DFT results

- ZrRuSi [P-62m]: SG4 density of electronic states g(E) within roughly 0.2 eV on either side of the Fermi level 0.449 states/eV per atom
- MgAu2SiSe4 [I-42m]: DFT (PBEsol) (remark: doubtful) c-axis lattice parameter 11.48 Å
- Sn5C4O [Immm]: DFT (PBEsol) formation energy per atom 0.71 eV atom⁻¹
- rhombohedral double perovskite Ba2BiTaO6: DFT (PBEsol) formation energy per atom -2.66 eV atom⁻¹
- ordered Ga0.2Al0.8P0.2As0.8 [R3m], +3.38% shear, axes [1-100] and [11-20]: DFT (PBEsol) electron band mass 0.34 m0
- Mg2SiO4 [P-3m1], -2.4% biaxial strain in the (0001) plane, other dimensions held: r2SCAN meta-GGA (remark: doubtful: two programs disagree under PBEsol) ΔE vs. the undeformed cell 11.65 meV atom⁻¹
- ZrMnPd6 [P4/mmm]: MACE-MPA-0 (machine-learned potential) formation energy per atom -0.56 eV atom⁻¹
- tetragonal lanthanum vanadate [I41/amd]: HSE06 hybrid DFT calculated direct band gap 4.577 eV